Calculated properties

r2SCAN-D4/SMD//B3LYP-D4 run on the aqueous cleavage of the Ga-P bond of GaCl2(H2O)-PH2 (a cluster model of GaP) by acid hydrolysis with H3O⁺, 3 further explicit waters, etchant at 1 mol/L, hydrolysis (remark: this method missed its lab check; the metal has fewer neighbors than in many solids, so may react far more easily than its film; the metal may hold too few waters; ωB97M-V's barriers on metals are below measured ones) finished: Gibbs energy of activation at 25 °C taken as the largest increase from the reactants or any preceding minimum = 43.3 kJ mol⁻¹, per-bond log10 TST rate (rate in s⁻¹) for 1 M etchant at T = 25 °C = 5.2
r2SCAN run on InGaZnO4 (amorphous, low density, 4.75 g/cm³), O atom (bonded to 2 Ga and 1 Zn; 2.89 Å from the defect) at an O vacancy holding one H (charge +1; as H on metal; the missing O was bonded to 2 In and 1 Ga; nearest metals Ga at 1.7 Å, In at 2.1 Å, Zn at 3.3 Å, In at 3.4 Å and In at 3.6 Å) (remark: not checked against measurements; a learned potential made the glass; includes a lasting rearrangement of the glass; without the cell's charged background, about 0.2 eV higher per unit of positive charge; with the core hole its sign may differ) finished: initial-state O 1s core-level binding energy shift relative to the O average in the defect-free film = 0.29 eV, initial-state ΔBE(O 1s) vs. the same atom without the defect = 0.20 eV
a collision-limit estimate on r2SCAN-D4//PBE0-D3(BJ) run on gas-phase reaction ZrCl3(OEt) → ZrCl3 + OEt (remark: not checked against measurements) finished: log10 of an upper bound on the high-pressure rate constant in s⁻¹ at 200 °C = -32.6, log10 of an upper bound on the high-pressure rate constant in s⁻¹ at 300 °C = -23.6, log10 of an upper bound on the high-pressure rate constant in s⁻¹ at 400 °C = -17.2
PBEsol run on H/Si(100)-(2×1) at 1 ML coverage (one H on each dimerized Si), band of the rock of CH2 bonded to C and Si (mixed with the symmetric Si-O stretch of O bonded to C and Si; 2 modes per cell) at the reacting site after the step Si-H* + Si(nPr)(OMe)3 → Si-Si(nPr)(OMe)2* + MeOH, computational cell 1.2 nm² in area (remark: the product may have lower forms) finished: ω_harm (intensity-weighted mean) = 676 1/cm
r2SCAN+rVV10 on rescaled rev-vdW-DF2 geometries run on substitutional Br at the W site 5.1 Å below the Si-terminated (112) surface of tetragonal WSi2 (remark: the same calculation in rev-vdW-DF2 missed its lab check on pure metals; metastable, as a structure with a displaced host atom lies lower) finished: energy to replace one tungsten atom with bromine, referred to gaseous HBr less half a molecule of H2 and to solid tungsten = 7.60 eV
r2SCAN on r2SCAN+rVV10 geometries run on low-density amorphous SiO2, one triplet O2 molecule, at the bottleneck in one periodic cell, closest contact 3.12 Å between O of the gas and O of the glass, opening centred 3.15 Å from the nearest atom of the undisturbed structure (remark: not checked against measurements; the glass is a bond-switching model; the search can miss sites where the gas takes an electron or reacts; the top is approximate, as no saddle converged) finished: permeation activation energy EP (maximum along the most favorable pathway through the glass, measured from the free gas) = -0.05 eV, diffusion activation energy ED (maximum along the most favourable pathway through the glass, measured from the most stable site) = 0.04 eV
RPBE//rev-vdW-DF2 run on Ir(PF3)* → Ir* + PF3* on the Al/Ir-terminated (110) surface of IrAl (remark: this method puts whole depositions too far uphill) finished: ΔrE for separately adsorbed species = 0.13 eV
ωB97X-D3(BJ) run on the transition state of the gas-phase ligand exchange BCl3 + BH3 → BHCl2 + BH2Cl, singlet path, step 2 of 2 finished: B–Cl distance (bond formed in the reaction) = 1.80 Å, bond order (Mayer) of the B–Cl bond formed on going from reactants to products = 1.08
r2SCAN molecular dynamics run on GaAs (F-43m), primary As recoil, PKA bonded to 4 Ga, 144-atom supercell, T = 0 K, recoil about 3° off [111] and 68° from the direction to a bonded neighbor, impact parameter 2.1 Å with the Ga atom 4.2 Å ahead finished: max. PKA displacement (E_PKA = 6.91 eV) = 2.19 Å, max. PKA displacement (E_PKA = 8.29 eV) = 2.42 Å, max. PKA displacement (E_PKA = 9.95 eV) = 2.72 Å, max. PKA displacement (E_PKA = 10.9 eV) = 2.98 Å, max. PKA displacement (E_PKA = 11.9 eV) = 4.56 Å
LAK on r2SCAN geometries run on a-In–Ga–Zn–O with cation ratio In:Ga:Zn = 10:1:1, In atom (bonded to 6 O at 2.07 to 2.58 Å), pristine structure from quench run 3 (remark: such values missed their lab check, which had only other elements; a learned potential made the glass) finished: ¹¹⁵In NQCC (C_Q) = 184 MHz
r2SCAN+rVV10//rev-vdW-DF2 run on adsorbed SiBrCl on the Si termination of C49-TiSi2(021) (indexed with a < c < b) (remark: the same calculation in rev-vdW-DF2 missed its lab check; some starts fell apart, so it may be short-lived) finished: formation energy with HCl(g), SiH4(g), HBr(g) and H2(g) as reference species = -2.48 eV
PBEsol (partly with r2SCAN force constants) + T-matrix and Boltzmann transport run on MgO (Fm-3m), In on Mg's site, charge +1, no free-carrier scattering, 1e20 defects/cm³ (remark: the same calculation in r2SCAN missed its lab check on dopants that give free carriers; the defect's scattering is probably a little low) finished: relative lowering of the 300 K lattice thermal conductivity = 25 %, additional thermal resistivity at 300 K = 6.2 m K/kW
HSE06 + a hydrogenic model with r2SCAN's band mass run on c-In2O3, interstitial magnesium (Mg_i) (remark: a lower state may be missing; the host's gap may be too narrow; this method missed its lab check) finished: charge-state transition level (+1/+2) referenced to the VBM = 2.51 eV, charge-state transition level (+1/+2) under the CBM = 0.10 eV, charge-state transition level (0/+1) referenced to the VBM = 2.58 eV, charge-state transition level (0/+1) under the CBM = 0.03 eV
B2GP-PLYP-D3(BJ)//ωB97X-D3(BJ) run on gaseous PF3, name: phosphorus trifluoride finished: IP_vert = 12.14 eV
transition-state theory on rev-vdW-DF2//r2SCAN+rVV10 run on otherwise H-covered Si(110), reaction PH3(g) → PH2* + H* (dissociative adsorption; PH2 goes to the Si atom and H to the Ge atom) at two bonded surface atoms (bare Si and bare Ge), 1.25 nm² cell (remark: r2SCAN+rVV10 missed its lab check on barriers) finished: log10 r (r in s⁻¹ per free site), from the gas phase at 1 Torr and 400 °C = 3.4, log10 r (r in s⁻¹ per free site), from the gas phase at 1 Torr and 600 °C = 3.1, log10 r (r in s⁻¹ per free site), from the gas phase at 1 Torr and 800 °C = 3.0, log10 r (r in s⁻¹ per free site), from the gas phase at 1 Torr and 1000 °C = 3.0, log10 of the rate constant in s⁻¹ from the adsorbed state at 400 °C = 7.9, log10 of the rate constant in s⁻¹ from the adsorbed state at 600 °C = 9.0
BEEF-vdW on rev-vdW-DF2 geometries run on bare α-Al2O3(0001), ordered monolayer of the phosphonic acid C12H27O3P (R-PO(OH)2 → RPO3H* + H*, R = dodecyl, H* on a surface anion) (remark: not checked against measurements; a small difference, which magnifies errors; at one density or more, protons moved, so the layer isn't quite the equation's product; at one density or more, includes a rearrangement of the surface) finished: ΔE per added molecule (2.56 → 3.41 molecules/nm², ΔE < 0 favorable) = -2.3 eV, ΔE per added molecule (3.41 → 5.11 molecules/nm², ΔE < 0 favorable) = -1.9 eV
CCSD(T)//ωB97X-D3(BJ) run on the gas-phase dissociation SF2Br → SF2 + Br (remark: not checked against measurements) finished: ΔE_diss(0 K) = 0.41 eV
r2SCAN+rVV10//rev-vdW-DF2 run on elementary step CHNH2* + * → CHNH* + H* on Ru(0001) (remark: not checked against measurements) finished: ΔrE for separately adsorbed species = -0.54 eV
LAK with a full core hole on r2SCAN geometries run on a-In–Ga–Zn–O with cation ratio In:Ga:Zn = 1:3:2, O atom (neighbours Ga at 1.94 Å (which has 4 O), Ga at 1.94 Å (4 O), Zn at 2.11 Å (4 O), In at 2.24 Å (5 O); 3.72 Å from the defect) at an O vacancy (charge +2; the missing O was bonded to 2 In, 1 Ga and 1 Zn; nearest metals Ga at 2.1 Å, In at 2.3 Å, Zn at 2.5 Å, In at 2.7 Å and Ga at 3.6 Å) (remark: such values missed their lab check; a learned potential made the glass; includes a lasting rearrangement of the glass) finished: O K-edge absorption onset shift relative to the same atom without the defect = 0.72 eV, O K-edge XAS spectral centroid relative to that of the same atom in the absence of the defect = -0.07 eV
HSE06 at r2SCAN's lattice run on baddeleyite-type HfO2, silicon at the hafnium position (SiHf), q = -1, point group C1 finished: ⟨d(Si–O)⟩ over 3 O neighbors of the defect Si = 1.675 Å
r2SCAN-D4//ωB97X-D3(BJ) run on dissociation of BH2(SiH3) into BH(SiH3) and H in the gas phase (remark: not checked against measurements) finished: ΔE_diss(0 K) = 4.11 eV
PBEsol run on SrO/BaO superlattice (rock salt, (110) orientation), 2 and 1 cation planes in turn, stress-free, space group Immm, pseudocubic axes a ≤ b (remark: the same calculation in r2SCAN+rVV10 missed its lab check) finished: wavenumber of the soft transverse optical phonon polarised along a = 71 1/cm, soft-mode frequency (E ∥ b) = 71 1/cm, polar soft-mode frequency ωSM along c = 129 1/cm, soft-mode share of the a-axis lattice permittivity = 0.29, fractional soft-mode contribution to ε_ion along b = 0.29, relative weight of the soft mode in the phonon part of the permittivity (E ∥ c) = 0.89
HSE06 on r2SCAN geometries run on GaN (P63mc) with Ge on 6.25% of the Ga sites (2.7×10²¹ cm⁻³), periodic array of neutral dopants, at the undoped r2SCAN lattice, no spin-orbit coupling (remark: not checked against measurements) finished: dopant scattering strength for electrons 1.21 eV from the band edge at scattering vector 0.61 Å⁻¹, as rms matrix element times cell volume = 97 eV Å³
r2SCAN run on a-In–Ga–Zn–O with cation ratio In:Ga:Zn = 2:1:2, In atom (bonded to 6 O; 3.87 Å from the defect) at interstitial H (charge -1; as H on metal; nearest metals Zn at 1.6 Å, In at 2.0 Å, Zn at 2.8 Å, Zn at 3.5 Å and Zn at 3.6 Å) (remark: not checked against measurements; a learned potential made the glass; usually not the lowest form at this charge; without the cell's charged background, about 0.2 eV higher per unit of positive charge; with the core hole its sign may differ) finished: initial-state In 1s core-level binding energy shift relative to the In average in the defect-free film = -0.18 eV, initial-state ΔBE(In 1s) vs. the same atom without the defect = -0.06 eV